Q: What does r2SCAN give for Zr₂CSi in Pmc2₁?
A: The density is 6.300 g/cm^3, the mean distance to the closest neighbouring atom is 2.365 angstrom, the lattice constant a is 3.416 angstrom, the length of lattice vector b is 5.066 angstrom, the unit-cell edge length c is 6.779 angstrom and the d_avg (Zr site to first-shell neighbours) is 2.758 angstrom.